With DD-PBE0 on HSE06 geometries, we obtain for the (Sn_{Ge} + V_{Si}) complex in zinc-blende Si0.5Ge0.5 (space group F-43m, no. 216) (an ordered alloy, charge -1, spin 1/2, about Cs symmetry, nucleus: Si with 4 Ge at 2.39 to 2.40 Å, 7.14 Å from the atom with the most spin, mean of 2 alike) (remark: sensitive to the k-mesh) a net unpaired spin inside the atomic Voronoi polyhedron of 0.012 electrons.
Calculations on the (N_{As} + S_{As}) complex in GaAs (gallium arsenide) (charge 0, spin 1/2, about Cs symmetry, nucleus: Ga with 1 N at 2.05 Å and 3 As at 2.48 to 2.51 Å, 3.38 Å from the atom with the most spin) with DD-PBE0 on HSE06 geometries (remark: this charge is never the stable one; probably depends on the cell's size) yield a net unpaired spin inside the atomic Voronoi polyhedron of 0.038 electrons.
Calculations on Ag_{Si} in 4H-silicon carbide (space group P63mc, no. 186) (4H polytype, charge -2, spin 1/2, on the hexagonal site of Si, about C1 symmetry, nucleus: Si with 4 C at 1.81 to 1.90 Å, 1.81 Å from the atom with the most spin, mean of 2 alike) with r2SCAN on HSE06 geometries yield a net unpaired spin inside the atomic Voronoi polyhedron of 0.002 electrons.
Calculations on the (Ta_{Hf} + Y_{Hf}) complex in ordered Hf0.5Zr0.5O2 (space group Pc, no. 7) (polar orthorhombic phase, Hf and Zr in alternate (001) planes, charge +1, spin 1/2, about C1 symmetry, nucleus: Hf with 7 O at 2.03 to 2.22 Å, 2.21 Å from the atom with the most spin) with PBEsol on HSE06 geometries (remark: a lower, rearranged state exists) yield a net unpaired spin inside the atomic Voronoi polyhedron of -0.011 electrons.
Calculations on the (C_{O} + Nb_{Zr}) complex in monoclinic zirconia (charge 0, spin 1/2, on the O site with 4 Zr at a mean 2.21 Å, about C1 symmetry, nucleus: Nb with 6 O at 1.94 to 2.33 Å and 1 C at 2.01 Å, part of the defect, 2.01 Å from the atom with the most spin) with hybrid DFT (HSE06) (remark: this charge is never the stable one) yield a net unpaired spin inside the atomic Voronoi polyhedron of -0.015 electrons, a l = 0 projected spin population in the atom's PAW sphere of -0.001 electrons, an integrated p spin density inside the atomic PAW sphere of -0.001 electrons and a d-orbital spin population in the atom's PAW sphere of -0.020 electrons.
With PBEsol on HSE06 geometries, we obtain for the (S_{O} + Cu_{i}) complex in monoclinic hafnium oxide (charge +2, spin 1/2, on the O site with 3 Hf at a mean 2.08 Å, about C1 symmetry, nucleus: Hf with 7 O at 2.06 to 2.21 Å and 1 Cu at 2.61 Å, 2.61 Å from the atom with the most spin) a net unpaired spin inside the atomic Voronoi polyhedron of -0.004 electrons.
Calculations on Sc_{La} in hexagonal lanthanum oxide (charge -1, spin 1/2, about Cs symmetry, nucleus: La with 7 O at 2.33 to 2.77 Å, 6.73 Å from the atom with the most spin, mean of 2 alike) with DD-PBE0 on HSE06 geometries (remark: the cell is far too small for this state) yield a net unpaired spin inside the atomic Voronoi polyhedron of 0.004 electrons.
With DD-PBE0 on HSE06 geometries, we obtain for the (N_{O} + Sn_{In}) complex in c-indium oxide (charge +1, spin 1/2, on the In site with 6 O at a mean 2.18 Å, about C1 symmetry, nucleus: Sn with 5 O at 2.07 to 2.11 Å and 1 N at 2.12 Å, part of the defect, 2.12 Å from the atom with the most spin) a net unpaired spin inside the atomic Voronoi polyhedron of -0.006 electrons.
With DD-PBE0 on HSE06 geometries, we obtain for the (Au_{Si} + Cr_{i}) complex in Si (silicon) (charge 0, spin 3/2, about C3v symmetry, nucleus: Si with 4 Si at 2.36 Å, 6.07 Å from the atom with the most spin, mean of 6 alike) (remark: may be spin-contaminated; sensitive to the k-mesh) a net unpaired spin inside the atomic Voronoi polyhedron of -0.020 electrons.
With PBEsol on HSE06 geometries, we obtain for Ga on Al's site next to interstitial Cu in α-Al2O3 (space group R-3c) (charge 0, spin 1/2, about C3 symmetry, nucleus: Al with 6 O at 1.84 to 1.99 Å, 3.35 Å from the atom with the most spin, mean of 3 alike) (remark: this charge is never the stable one) a net unpaired spin inside the atomic Voronoi polyhedron of 0.002 electrons.
Calculations on the (Sc_{Al} + V_{Al}) complex in AlN (aluminum nitride) (charge 0, spin 3/2, about Cs symmetry, nucleus: Sc with 4 N at 2.00 to 2.11 Å, part of the defect, 4.44 Å from the atom with the most spin) with DD-PBE0 on HSE06 geometries yield a net unpaired spin inside the atomic Voronoi polyhedron of -0.006 electrons.
With hybrid DFT (HSE06), we obtain for Cr_{Ge} in Ge (germanium) (at the measured lattice, charge 0, spin 1, about Td symmetry, nucleus: Ge with 4 Ge at 2.44 to 2.45 Å, 4.01 Å from the atom with the most spin, mean of 12 alike) (remark: may be spin-contaminated) a net unpaired spin inside the atomic Voronoi polyhedron of -0.018 electrons, a l = 0 projected spin population in the atom's PAW sphere of 0.001 electrons, an integrated p spin density inside the atomic PAW sphere of -0.008 electrons and a d-orbital spin population in the atom's PAW sphere of -0.002 electrons.
Calculations on Co_{Si} in sinoite (disilicon dinitride oxide) (charge -1, spin 2, about C1 symmetry, nucleus: Si with 1 O at 1.63 Å and 3 N at 1.68 to 1.74 Å, 2.96 Å from the atom with the most spin) with PBEsol on HSE06 geometries yield a net unpaired spin inside the atomic Voronoi polyhedron of 0.020 electrons.
Calculations on As_{Ga} in GaP (gallium phosphide) (charge -1, spin 1/2, about C3v symmetry, nucleus: P with 4 Ga at 2.35 to 2.36 Å, 5.39 Å from the atom with the most spin, mean of 3 alike) with hybrid DFT (HSE06) yield a net unpaired spin inside the atomic Voronoi polyhedron of 0.012 electrons, a l = 0 projected spin population in the atom's PAW sphere of 0.002 electrons and an integrated p spin density inside the atomic PAW sphere of 0.004 electrons.
With DD-PBE0 on HSE06 geometries, we obtain for the (Ca_{Ga} + F_{i}) complex in GaN (gallium nitride) (charge -1, spin 1/2, about C1 symmetry, nucleus: Ca with 1 F at 2.19 Å and 4 N at 2.22 to 2.40 Å, part of the defect, 2.4 Å from the atom with the most spin) a net unpaired spin inside the atomic Voronoi polyhedron of 0.030 electrons.
With r2SCAN on HSE06 geometries, we obtain for Ag on Mg's site in MgO (space group Fm-3m) (charge +2, spin 1/2, about D4h symmetry, nucleus: Ag with 6 O at 2.02 to 2.17 Å, part of the defect and with the most spin) a net unpaired spin inside the atomic Voronoi polyhedron of 0.320 electrons.